Computed values

Formula	Space group	System	Functional	Static k value
CuCNS	P6_3mc	-2.4% uniaxial strain along [1-100]	DFT (PBEsol)	6
Ba2UZnO6	Fm-3m	+1.5% biaxial strain in the (001) plane	r2SCAN meta-GGA	24
ScGaB2O6	R-3	-	DFT (PBEsol)	13
Ca2Ti2SnO8	C2/m	-	r2SCAN+D3(BJ)-ATM	26